Computed values

Formula	Space group	Functional	Result
C$_{14}$H$_{10}$N$_{2}$OS	Pc, no. 7	r2SCAN+rVV10 shifted to the HSE06 gap	zero-frequency electronic refractive index 2.04; electronic contribution to the dielectric constant 4.14; n at 589 nm 2.27; long-wavelength Δn 0.391; birefringence at 589 nm 0.568; E$_{onset}$ (direct absorption, α = 1/μm) 2.66 eV
gadolinium iron borate (GdFe$_{3}$(BO$_{3}$)$_{4}$)	P3$_{1}$21, no. 152	HSE06	computed bandgap 3.76 eV
Rb$_{3}$K$_{4}$NaBr$_{8}$	R$\bar{3}$m, no. 166	r2SCAN with spin–orbit coupling	spin-orbit-induced spin splitting in the valence band 0.00 meV; α (VB spin splitting) 0.00 eV Å; conduction band spin-splitting energy 0.00 meV; conduction-band spin-splitting constant α 0.00 eV Å
Fr$_{2}$Tl$_{3}$F$_{5}$	C2/m, no. 12	HSE06	computed bandgap 3.69 eV
C$_{10}$H$_{10}$F$_{2}$S$_{2}$	P$\bar{1}$, no. 2	r2SCAN+rVV10	elastic constant C$_{44}$ 6.9 GPa; elastic constant C$_{55}$ 5.4 GPa; elastic constant C$_{66}$ 8.3 GPa; elastic constant C$_{14}$ -3.0 GPa; elastic constant C$_{15}$ 0.5 GPa; elastic constant C$_{16}$ -0.6 GPa
MoCrSi$_{4}$	C2/m, no. 12	r²SCAN	unsigned quadrupole coupling constant (QCC) of Cr 12.4 MHz; highest Cr NQR frequency 6.55 MHz
InGaTe	P3m1, no. 156	r2SCAN+rVV10	elastic constant C$_{11}$ 62.5 GPa; elastic constant C$_{12}$ 6.2 GPa; elastic constant C$_{13}$ 33.7 GPa; elastic constant C$_{33}$ 59.3 GPa; elastic constant C$_{44}$ 31.4 GPa; elastic constant C$_{14}$ -14.2 GPa
Ca$_{3}$ScRh$_{8}$	R3m, no. 160	r²SCAN	shear modulus μ 55.2 GPa; Young modulus 147 GPa; Poisson ratio 0.33; ρ 7.95 g/cm³; bulk modulus of elasticity 149 GPa; universal anisotropy index A^U 0.31